Simulation summary

When the reaction HBr(g) → HBr(surface, split or whole) on initially bare monoclinic HfO2(-111), after adsorbing 10.7 HBr per nm² (1.31 nm² cell) is calculated with RPBE//r²SCAN+rVV10 (remark: not checked against measurements; a rebuilt layer, which a real surface needn't reach), the integral reaction energy at this coverage, averaged from zero coverage is -0.33 eV and the coverage-averaged reaction energy, 6.9 nm⁻² → this coverage is 0.13 eV.